According to r2SCAN+rVV10, the LiNbO3(11−20) (lithium niobate type)–Tl(0001) interface (remark: this method failed a lab check: a work of adhesion's change between two substrates) has an ideal work of separation (W_sep) of 0.40 J/m², a W_adh (upper limit 2 × metal surface energy) of 0.40 J/m² and a Young contact angle θ_Y of 99 deg.